DFT results

the gas-phase reaction [Zn(OH)2]2 → 2 Zn(OH)2 | a collision-limit estimate on r2SCAN-D4//PBE0-D3(BJ) (remark: not checked against measurements) | log10 of an upper bound on the high-pressure rate constant in s⁻¹ (200 °C): 2.1 | log10 of an upper bound on the high-pressure rate constant in s⁻¹ (300 °C): 4.9 | log10 of an upper bound on the high-pressure rate constant in s⁻¹ (400 °C): 6.8
wurtzite-structure AlN with 4.17% of its cation sites occupied by Gd, 0 GPa, one Al₄₆Gd₂N₄₈ quasirandom supercell, spatially uniform +P to −P switching through P6_3/mmc | r2SCAN meta-GGA (remark: not checked against measurements) | switching barrier: 244.3 meV per formula unit | energy of the reversed state relative to the start, with the dopants left in place: 0.0 meV per formula unit
amorphous InGaZnO₄ bearing 6.9 OH groups per square nanometer, C atom (bonded to 3 H and Ga; one of 3 alike) of intact adsorbed GaMe3, at a coverage of 0.86/nm² | PBEsol ΔSCF on r2SCAN+rVV10 geometries (remark: its lab check passed, but had no case like this; one small patch, and a learned potential made the glass; the surface is metastable, as it has a lower form; at best metastable, as a reacted form is lower) | core-level C 1s binding energy (from the vacuum level of the adsorbate-free surface, calibrated to one measured line): 288.26 eV
hydroxylated wurtzite ZnO(0001) (5.6 bridging OH/nm²), reacted InMe3 (split into C2H6In (on O) and CH3 (on Zn)), at a coverage of 0.92/nm² | r2SCAN on r2SCAN+rVV10 geometries (remark: the slab has an unscreened polarization field; other products may be lower) | shift of the vacuum level by the adsorbate (relative to the adsorbate-free surface): 1.37 eV
Si3N4 (P63/m), β-Si3N4-type structure, in compression along [0001], other stresses relaxed | r2SCAN meta-GGA | volume change (at 0.8% compressive strain): -0.5 % | volume change (at 2% compressive strain): -1.3 % | volume change (at 4% compressive strain): -2.7 % | volume change (at 6% compressive strain): -4.1 % | volume change (at 8% compressive strain): -5.5 % | volume change (at 10% compressive strain): -6.9 %
SnS-type SnTe monolayer, at -2% strain along the zigzag axis with the other axis held, in a form with no polar shift, on the polar form's lattice | DFT-LDA (remark: not checked against measurements; it has no polar well) | energy relative to the polar form: 0.00 meV per 4-atom cell
[Si(O)(OH)₂(OSiH₃)]⁻ + HF → [Si(O)F(OH)₂]⁻ + SiH₃(OH) (in water), undissociated solutes at 1 mol L⁻¹ in pure water, no explicit solvent molecules | ωB97M-V/SMD//B3LYP-D4 (remark: checked against only a few measurements; the continuum hydrates HF too weakly; continuum solvation is poor at so high a charge) | Gibbs energy of reaction at 25 °C: -42.9 kJ/mol | electronic energy of reaction: -35.1 kJ/mol
amorphous In-Ga-Zn-O (In:Ga:Zn = 2:1:1), Ga atom (neighbours O at 1.82, 1.88 and 1.88 Å; H at 1.63 Å; nearest metal Zn at 3.15 Å; 1.63 Å from the defect) at an O vacancy holding one H (charge -1; as H on metal; the missing O was bonded to 2 Ga and 1 Zn; nearest metals Ga at 1.7 Å, Ga at 1.9 Å, Zn at 2.4 Å, Ga at 2.6 Å and Ga at 3.7 Å) | HSE06 on r2SCAN geometries (remark: such values missed their lab check; a learned potential made the glass; the structure isn't a minimum in HSE06; metals trap two of the electrons, and in HSE06 such forms are almost never as stable as charge +1) | quadrupole coupling C_Q of ⁷¹Ga: -14.2 MHz | field-gradient asymmetry η: 0.81
Sn₃Ca (Pm3̄m, cubic), relaxed using the r2SCAN functional | DFT (PBEsol) (remark: the lattice has imaginary phonons at 295 K in one or more functionals) | product ρλ of resistivity and mean free path (constant mean free path): 20.8 ×10⁻¹⁶ Ω m²
pristine hexagonal La₂O₃(0001), surface O atom (bonded to 3 La, and to Si of the adsorbate; 0.5 Å above the adsorbate-free surface's top heavy atom) beside the adsorbed product of the step SiMe3(NMe2) → SiMe3* + NMe2*, at a coverage of 0.83/nm² | r2SCAN on r2SCAN+rVV10 geometries (remark: the product may have lower forms) | Bader charge of O (ground state): -1.58 e
substitutional P atom in the top layer of Cu(100) | r2SCAN+rVV10 on rescaled rev-vdW-DF2 geometries (remark: the same calculation in rev-vdW-DF2 missed its lab check on pure metals) | substitution energy (P taken from gaseous PH3 minus 3/2 H2, Cu returned to solid Cu): -0.99 eV | segregation energy (from the like site 5.4 Å deep, negative if this site is favored): -0.87 eV
NiSc₃C₄ (Immm, orthorhombic), structure optimized with r2SCAN, axes chosen so that c > b > a | DFT (PBEsol) | mean Fermi velocity: 3.67 ×10⁵ m/s
(101) surface of α-cristobalite SiO₂ at a coverage of 4.9 NH₂ nm⁻², reaction NH2* + aniline → NHPh* + NH3, 1.63 nm² supercell, gas pressure 10 Pa | transition-state theory on ωB97M-V//r2SCAN+rVV10 (remark: r2SCAN+rVV10 missed its lab check on sticking probabilities; the slab has a lower form; the surface is metastable, as it has a lower form) | log10 of the net rate per site in s⁻¹, ignoring competing reactions (150 °C): -12.5 | log10 of the net rate per site in s⁻¹, ignoring competing reactions (250 °C): -10.3 | log10 of the net rate per site in s⁻¹, ignoring competing reactions (350 °C): -8.8 | log10 of the net rate per site in s⁻¹, ignoring competing reactions (450 °C): -7.7
near-interface oxygen vacancy in a-Al₂O₃/a-InGaZn₄O₇, 1.4 Å into the amorphous InGaZn4O7 from interface 2, total charge +1, reaction: H in the O vacancy → the vacancy + H on a nearby anion | r2SCAN meta-GGA (remark: one path at one site in one model; the products have a lower arrangement; only H's modes are counted; not checked against measurements) | zero-point correction to the forward barrier (with hydrogen): -0.060 eV | zero-point correction to the forward barrier (with deuterium): -0.043 eV | zero-point correction to the reverse barrier (with hydrogen): -0.195 eV | zero-point correction to the reverse barrier (with deuterium): -0.138 eV | zero-point correction to the reaction energy (with hydrogen): 0.135 eV | zero-point correction to the reaction energy (with deuterium): 0.095 eV
gas-phase dissociative ionization e⁻ + MoCl2(NCMe) → MoCl2 + MeCN⁺ + 2 e⁻, NCMe: acetonitrile | B2GP-PLYP-D3(BJ)//ωB97X-D3(BJ) (remark: not checked against measurements) | thermochemical threshold energy at 0 K: 13.92 eV
the gas-phase dissociation InH2Me → InHMe + H | r2SCAN-D4//ωB97X-D3(BJ) (remark: not checked against measurements) | bond dissociation energy at 0 K: 2.91 eV
tetragonal TiBaO₃, tin on the barium site (SnBa) | r2SCAN with HSE06 band edges (remark: the perfect host is probably unstable at 0 K; a further charge may be stable) | highest stable charge: 2 e | lowest stable charge: 0.00 e
clean Si(001)-2×1, band of the symmetric stretch of H bonded to two Si (one mode per cell) at the reacting site after the step Si2H6(g) → Si2H5* + H* (at the two atoms of one dimer (bare Si and bare Si)), 2.4 nm² cell | DFT (PBEsol) (remark: not checked against measurements; the product may have lower forms) | infrared intensity (per cell, field normal to the surface): 13 km/mol
Σ33 (225)[11̄0] CSL symmetric tilt grain boundary in Al (fcc) | r2SCAN meta-GGA (remark: not checked against measurements; a lower structure may exist; may depend on the cell's size) | work of separation to the crystal's plain, relaxed faces: 1.75 J/m²
GaAs (F-43m), Cd on Ga's site at the extrinsic stacking fault on (111), charge -1, relative to its site in the bulk on the polar fault's lower-energy side | r2SCAN (VASP) (remark: not checked against measurements; uncertain by about 0.005 eV from the potential step across the fault) | site energy (1.2 Å from the fault's middle towards the anion face, in cubic stacking): 0.000 eV | site energy (2.0 Å from the fault's middle towards the cation face, in hexagonal stacking): -0.021 eV | site energy (4.5 Å from the fault's middle towards the anion face, in hexagonal stacking): -0.025 eV | site energy (5.3 Å from the fault's middle towards the cation face, in cubic stacking): -0.004 eV | site energy (8.6 Å from the fault's middle towards the cation face, in cubic stacking): 0.005 eV
β-Ga₂O₃(010) slab with a fluorinated surface holding 11.6 F per nm², ligand transfer F* + BCl3 → Cl* + BFCl2, which hands Cl to a top Ga atom (originally bonded to 3 F and 2 O; already with 2 Cl in place of as many F), surface unit cell of 1.37 nm² | rev-vdW-DF2//r2SCAN+rVV10 (remark: not checked against measurements; the surface is metastable, as it has a lower form) | adsorption energy before reaction (negative if bound): -0.88 eV
reaction cyclo[C(CH2CH3)CH2CH2CHCH]* → EtCpH* + H* on Mo(110), EtCpH: 1-ethylcyclopentadiene | harmonic transition-state theory on optB88-vdW//rev-vdW-DF2 (remark: the same calculation in rev-vdW-DF2 missed its lab check on barriers) | log10 of the forward rate constant in s⁻¹ (200 °C): 11.8 | log10 of the forward rate constant in s⁻¹ (300 °C): 12.0 | log10 of the forward rate constant in s⁻¹ (400 °C): 12.2 | log10 of the backward rate constant in s⁻¹ (300 °C, per site at unit coverages): 6.7
clean TiN (100) facet, reaction SiMe3(OMe) → SiMe3* + OMe* (SiMe3(OMe) = methoxytrimethylsilane), 1.16 nm² surface unit cell | optB88-vdW//r2SCAN+rVV10 (remark: not checked against measurements; the path is probably at a poor site) | reaction energy (from the separated reactants to the adsorbed products): -0.65 eV
single Ga atom on Se-deficient freestanding monolayer 1H-MoSe₂, one Se atom removed from the top surface | r2SCAN+rVV10 (remark: not checked against measurements; assumes that the spin changes freely) | barrier to pass through the sheet from where it lands (from above): 3.73 eV | barrier to pass through the sheet from where it lands (from below): 2.99 eV